Calculations on a neutral Zn-on-Al antisite in Sc3Zn9Al2 [C2/m] (28-atom cell, from the pure elements) with HSE06 (remark: doubtful: it includes the strain energy of another functional's geometry) yield an energy of formation of 0.13 eV.

With LDA, we obtain for a neutral Mg vacancy (next to 2 Cu and 10 Mg) in Mg14CuAl [P-6m2] (48-atom cell, from the pure elements) (remark: doubtful: it includes the strain energy of another functional's geometry) an energy of formation of 0.70 eV.

With rVV10, we obtain for a neutral Se vacancy (site 3 of 7) in In5Ga3TeSe7 [Pm] (32-atom cell, from the pure elements) an energy of formation of 2.05 eV.

With HSE06, we obtain for a neutral Mg vacancy (next to 3 Ag, 1 Ga and 10 Mg) in trigonal Mg6Ag2Ga [No. 164] (36-atom cell, from the pure elements) (remark: doubtful: it includes the strain energy of another functional's geometry) an energy of formation of 0.30 eV.

Calculations on a neutral H interstitial in RuAgBi2O6 [R3] (30-atom cell, from the pure elements) with r²SCAN yield an energy of formation of -0.49 eV.

Calculations on neutral interstitial H in orthorhombic Pd2S3 [No. 59] (30-atom cell, Pd-rich) with r2SCAN+rVV10+SOC (remark: doubtful: it includes the strain energy of another functional's geometry) yield an energy of formation of 0.90 eV.

With r2SCAN+SOC, we obtain for neutral antisite Si on the Pd sublattice in orthorhombic ZrPdSi [No. 62] (24-atom cell, from the pure elements) (remark: doubtful: it includes the strain energy of another functional's geometry) an energy of formation of 1.73 eV.

Calculations on a neutral Au vacancy in NaAuO2 [P21/m] (32-atom cell, from the pure elements) with SCAN (remark: doubtful: it includes the strain energy of another functional's geometry) yield an energy of formation of 3.70 eV.

With r2SCAN+SOC, we obtain for a neutral Cu-on-Ag antisite in Sc4AgCu2Al [R-3m] (32-atom cell, from the pure elements) (remark: doubtful: it includes the strain energy of another functional's geometry) an energy of formation of -0.07 eV.

With r2SCAN+D3(BJ), we obtain for a neutral P vacancy (site 3 of 4) in In3Al3P4As2 [P3m1] (36-atom cell, from the pure elements) (remark: doubtful: it includes the strain energy of another functional's geometry) an energy of formation of 4.06 eV.

With PET-MAD-S 1.6 (machine-learned potential), we obtain for a neutral S vacancy (next to 3 Sn) in HfSn3S6Se2 [C2/m] (24-atom cell, from the pure elements) an energy of formation of 1.75 eV.

With MACE-MPA-0 (machine-learned potential), we obtain for a neutral Ag vacancy (7-fold site) in orthorhombic Sr7Pd2Ag2 [No. 44] (33-atom cell, from the pure elements) an energy of formation of 0.57 eV.

Calculations on a neutral Al vacancy in tetragonal CuGa4Al [No. 140] (24-atom cell, from the pure elements) with PBEsol yield an energy of formation of 0.05 eV.

With BEEF-vdW, we obtain for a neutral Sn vacancy in monoclinic Ca2SnGeSe4 [No. 10] (32-atom cell, from the pure elements) (remark: doubtful: it includes the strain energy of another functional's geometry) an energy of formation of 1.44 eV.

Calculations on a neutral Nb vacancy in Nb4AlB [P4/mcc] (24-atom cell, from the pure elements) with r²SCAN yield an energy of formation of 4.12 eV.

Calculations on a neutral P vacancy (next to 4 Ga) in In2Ga3P3S3 [Pm] (33-atom cell, from the pure elements) with PET-OMat-S (machine-learned potential) yield an energy of formation of 3.07 eV.

With PBEsol, we obtain for neutral antisite Ag on the Te sublattice (site 2 of 2) in monoclinic ScAgTe2 [No. 10] (32-atom cell, from the pure elements) an energy of formation of 2.10 eV.

With PBEsol, we obtain for a neutral B interstitial in La3Rh9B2Ge [P-3m1] (30-atom cell, from the pure elements) an energy of formation of 0.37 eV.

With r2SCAN-L, we obtain for neutral interstitial H in triclinic In7P5Sb2 [No. 1] (28-atom cell, from the pure elements) (remark: doubtful: it includes the strain energy of another functional's geometry) an energy of formation of 1.44 eV.

Calculations on a neutral Ti vacancy (10-fold site) in Ti3Ir2Si3 [Cmcm] (48-atom cell, from the pure elements) with HSE06 (remark: doubtful: it includes the strain energy of another functional's geometry) yield an energy of formation of 3.39 eV.

With rSCAN, we obtain for a neutral Se vacancy (site 3 of 4) in monoclinic MgPbSn4Se6 [No. 10] (24-atom cell, from the pure elements) (remark: doubtful: it includes the strain energy of another functional's geometry) an energy of formation of 2.30 eV.

Calculations on a neutral Rh interstitial in tetragonal YRh2As2 [No. 129] (30-atom cell, from the pure elements) with PET-OMAD-S (machine-learned potential) yield an energy of formation of 1.47 eV.

Calculations on neutral antisite P on the Ga sublattice (site 1 of 4) in rhombohedral Ga8NP7 [No. 146] (32-atom cell, from the pure elements) with r²SCAN yield an energy of formation of 1.69 eV.

With PBEsol, we obtain for a neutral Ge-on-Sn antisite in GeSiCSn [I212121] (32-atom cell, from the pure elements) an energy of formation of -0.27 eV.